Calculated properties

Crystal & Space group & Case & Method & Work function Φ [eV] & experimental value \\
\hline
tetragonal Ag$_{2}$Au$_{3}$ intermetallic & P4/m & (121) face & r2SCAN & 4.85 & - \\
cubic Sm$_{2}$RhAg intermetallic & Fm$\bar{3}$m & (110) face & r2SCAN & 3.08 & - \\
C40 TiSi2 & P6222 & (11-21) surface & r2SCAN & 4.12 & TiSi2 (Fddd): work function 3.95 eV \\
orthorhombic TlCuTiS$_{3}$ (thallium copper titanium sulfide) & Cmcm & (010) face & r2SCAN & 3.85 & - \\